BaGaTaO5 (C2/c, monoclinic) by r²SCAN -> formation energy -2.91 eV/atom